First-principles data

## Ga2ZnGeO6 (R3)
r²SCAN results
average electron effective mass: 0.25 m_e

## Mg7SnS6Se2 (P3m1)
r²SCAN results
average electron effective mass: 1.16 m_e

## C10H6Cl2N2S2 (P-1), at 2 GPa
PBEsol+D3(BJ) results
average electron effective mass: 0.70 m_e

## barium aluminum niobate (Ba2AlNbO6) (Fm-3m), +2% biaxial strain in the (111) plane
mBEEF results
remark: doubtful: the result may have an error that comes from the set-up or the analysis
average electron effective mass: 1.18 m_e

## cesium aluminum sulfide (CsAlS2) (C2/c)
GLLB-SC results
average electron effective mass: 0.38 m_e

## ZrGeSiN4 (Imma), -0.5% biaxial strain in the (001) plane
r²SCAN results
average electron effective mass: 0.41 m_e

## AlScYLaO6 (R3), -1% uniaxial strain along [11-20]
r²SCAN results
remark: doubtful
average electron effective mass: 3.35 m_e

## LiGeP (R3m)
TPSS results
average electron effective mass: 0.29 m_e